DFT results

Hg24Zn7RhSe32 (space group I-42m) by r²SCAN+rVV10 -> bulk modulus 57 GPa
Zr2Ge (space group I4/mcm) by r²SCAN -> bulk modulus 127 GPa
BaCaGdBiO6 (space group P-1) by r²SCAN -> bulk modulus 126 GPa
Fe4Ir (space group I4/m) by r²SCAN -> bulk modulus 206 GPa
MgTiPt2 (space group Fm-3m) by r²SCAN -> bulk modulus 171 GPa
AlB2 (space group P6/mmm) by GGA-PBEsol -> bulk modulus 191 GPa; vs lab value: bulk modulus = 170 GPa
Ca2Rh3Al (space group R-3m) by r²SCAN -> bulk modulus 115 GPa
Er2SbI2 (space group P-3m1) by r²SCAN+D4 -> bulk modulus 24 GPa
Na2Si2O5 (space group Pbcn) by r²SCAN -> bulk modulus 47 GPa
Pd6SnBi2 (space group I4mm) by r²SCAN -> bulk modulus 103 GPa
Sr2Pt5Cu5 (space group Cmmm) by r²SCAN -> bulk modulus 131 GPa
Sr3Al3N5 (space group P-1) by r²SCAN+rVV10 -> bulk modulus 115 GPa